DFT results

Crystal, Space group, System, Theory, Remark, Result
amorphous In-Ga-Zn oxide (In:Ga:Zn = 5:1:3), -, "In atom (bonded to 6 O; 3.64 Å from the defect) at an O vacancy (charge +2; the missing O was bonded to 1 In, 1 Ga and 1 Zn; nearest metals Ga at 1.8 Å, Zn at 2.1 Å, In at 2.4 Å, Zn at 3.3 Å and In at 3.4 Å)", r2SCAN meta-GGA, "not checked against measurements; a learned potential made the glass; without the cell's charged background, about 0.2 eV higher per unit of positive charge; with the core hole its sign may differ", initial-state ΔBE(In 1s) vs. the In mean in the defect-free film -0.43 eV; initial-state chemical shift of the In 1s XPS binding energy from the same atom's defect-free value 0.04 eV
reaction cyclo[CH2CH2CH2CHCHCH]* → chd* + H* on Si/Ti-terminated Ti5Si3(0001), -, "chd: 1,3-cyclohexadiene", harmonic transition-state theory on r2SCAN+rVV10//rev-vdW-DF2, "the same calculation in rev-vdW-DF2 missed its lab check on barriers; run without spin, with rev-vdW-DF2's change with spin added; the program warned about an electronic state", log10 k_f(200 °C) in s⁻¹ 6.8; log10 k_f(300 °C) in s⁻¹ 7.8; log10 k_f(400 °C) in s⁻¹ 8.5; log10 of the backward rate constant in site⁻¹ s⁻¹ at 300 °C and unit coverages -2.3
fluorinated (-111) surface of monoclinic HfO2 with 18.3 F atoms per nm², -, "reacted SF4 (split into F3S (with no bond to the surface) and F (on Hf)), coverage 0.76 per nm²", r2SCAN on r2SCAN+rVV10 geometries, "the surface is metastable, as it has a lower form; other products may be lower", vacuum-level shift upon adsorption (vs. the adsorbate-free surface) -0.73 eV
Mo3Si, Pm-3n, "Ca_{Si} center, rich limits set by the pure elements or spontaneous vacancies, ignoring other compounds", optB86b-vdW on r2SCAN geometries, not checked against measurements, dissolution energy of Ca from bulk Ca (Mo-rich) 3.57 eV; dissolution energy of Ca from bulk Ca (Si-rich) 4.79 eV
"fully NH-covered TiN(111), with NH on the N sites that continue the bulk lattice", -, "Al atom (in AlCl2; bonded to 2 Cl, and to 2 N of the surface) of the adsorbed product of the step N-H* + AlCl3 → N-AlCl2* + HCl, coverage 1.08 per nm²", r2SCAN ΔSCF on r2SCAN+rVV10 geometries, "its lab check passed, but had no case like this; an idealized termination; its calibration, in a metal, may not carry over; the product may have lower forms", "binding energy of the Al 2p3/2 photoemission line (zero at the Fermi level, calibrated using one measured line) 74.33 eV"
"AlH(CH3)2(ads) → AlH(CH3)(ads) + CH3(ads) on RhAl(110) (Al/Rh termination, Al precoverage 15.8 nm⁻²)", -, 1.01 nm² cell, rev-vdW-DF2, this method missed its lab check on clean surfaces' barriers; the surface itself rearranges; the clean surface's value is doubtful, "change in transition-state energy from the clean surface, with both energies relative to the gas 0.72 eV"
Si adatom defect in free-standing monolayer InSe, -, -, rev-vdW-DF2, the same atoms are lower as another defect; not checked against measurements, binding energy of the free neutral atom to the sheet (positive if bound) 1.73 eV
solid Fe(tmeda)(hfac)2, -, "molecular crystal, space group C2/c, 2 formula units per primitive cell", r2SCAN+rVV10//rev-vdW-DF2, the same calculation in rev-vdW-DF2 missed its lab check on differences between like compounds, enthalpy change on sublimation at 298 K 141.2 kJ mol⁻¹
amorphous In-Zn oxide (In:Zn = 1:2), -, "Zn atom (bonded to 4 O; 2.41 Å from the defect) at interstitial H (charge -1; as a hydroxyl; nearest metals Zn at 2.4 Å, Zn at 2.5 Å, Zn at 2.5 Å, Zn at 2.5 Å and In at 3.1 Å)", HSE06 on r2SCAN geometries, "such values missed their lab check; a learned potential made the glass; it may ionize in a larger cell; metals trap two of the electrons, and in HSE06 such forms are almost never as stable as charge +1; includes a lasting rearrangement of the glass", ⁶⁷Zn C_Q -19.6 MHz
InGaZnO4, -, "knocked-on oxygen atom, layered, Ga/Zn-ordered structure, axes b < a < c, bonded to 3 In and 1 Zn, 182-atom cell at 0 K, kicked along [-0.74 1 -0.52], 51° from pointing at a bonded neighbour, on a line that passes 0.7 Å from the Ga atom 3.8 Å ahead, one trajectory after a recoil of 17.2 eV", PBEsol on r2SCAN geometries, not checked against measurements; may depend on the k-points and the cell's size, total formation energy of the relaxed residual defects 4.70 eV
HfZrO4, Pc, "La on Zr's site next to Sc on Hf's site, polar orthorhombic phase, Hf and Zr in alternate (001) planes, charge -1, spin 1/2, about C1 symmetry, nucleus: O with 1 O at 2.09 Å, 1 Sc at 2.09 Å, 1 Zr at 2.09 Å and 1 La at 2.31 Å, with the most spin", HSE06 hybrid DFT, this charge is never the stable one, isotropic hyperfine interaction with the oxygen-17 nucleus -62.0 MHz; ¹⁷O anisotropic HFCC A_aniso (A∥ = A_iso + 2A_aniso) -88.8 MHz; ¹⁷O C_Q -9.40 MHz; EFG asymmetry (V_xx − V_yy)/V_zz 0.28; net spin within the atom's Voronoi cell 0.546 electrons; atomic s spin population ρ_s (PAW sphere) 0.011 electrons
"substitutionally Mo-doped Zn2SnO4 (P4122) (6.25% of Zn sites, 1.5×10²¹ cm⁻³)", -, "periodic array of neutral dopants, site beside 6 O, at the undoped r2SCAN lattice, no spin-orbit coupling", TASK on r2SCAN geometries, not checked against measurements, "calculated Mo d in-gap level position (majority spin, mean) relative to the valence band maximum 1.94 eV; calculated onset of the majority-spin Mo d-derived gap states above the VBM 1.75 eV; calculated top of the majority-spin Mo d level in the gap above the valence band edge 2.08 eV; electron filling of the spin-majority Mo d-derived gap level 100 %; Mo weight of the majority-spin Mo d level in the band gap 78 %"